Simulation summary

ωB97M-V/C-PCM//B3LYP-D4 run on aqueous process yielding Si(CH3)2(OSiH3)(OP(O)(OH)2) + SiH3(OH) from Si(CH3)2(OSiH3)2 + H3PO4, pure water as a continuum only, non-dissociated solutes at 1 mol/L (remark: checked against only a few measurements) finished: Gibbs free energy change for the reaction at 25 °C = 9.3 kJ mol⁻¹
r²SCAN run on Al self-diffusion along the coherent interface of Al(111) with Ti-terminated TiN(111), matched at 1:1 surface cells, rotated by 0°, TiN strained by -5.6% and -5.6% (remark: this method missed its lab check; an idealized interface) finished: Al vacancy migration energy along [-101] = 0.78 eV, Al vacancy migration energy along [1-21] = 0.78 eV
r²SCAN run on InGaZnO4 (amorphous, low density, 5.24 g/cm³), Zn atom (bonded to 4 O; 2.44 Å from the defect) at an O vacancy (charge +2; the missing O was bonded to 1 In, 1 Ga and 1 Zn; nearest metals Ga at 2.1 Å, In at 2.4 Å, Zn at 2.4 Å, Zn at 2.8 Å and In at 3.2 Å) (remark: not checked against measurements; a learned potential made the glass; without the cell's charged background, about 0.2 eV higher per unit of positive charge; with the core hole its sign may differ) finished: initial-state zinc 1s core-electron binding energy minus its mean value in the film without defects = 0.31 eV, Zn 1s BE shift (initial state only, same atom, defective minus pristine) = 0.52 eV
r²SCAN+rVV10 run on non-crystalline Ta2O5, one H2 molecule (remark: not checked against measurements; a learned potential made the glass; in some cells a lower path may be missing, or the top is approximate, as no saddle converged) finished: median activation energy of permeability for 5 model cells (peak of the lowest-barrier path across the glass, gas-phase reference) = 1.06 eV, ZPVE-corrected permeation energy barrier (top of the easiest percolation path through the glass, free gas taken as zero, median over 5 cells) = 1.24 eV, activation energy for diffusion, from the most stable site to the top of the easiest path through the glass (median of 5 cells) = 1.16 eV, ZPE-corrected diffusion barrier (highest point on the lowest-barrier path through the glass, relative to the most stable site, median of 5 cells) = 1.25 eV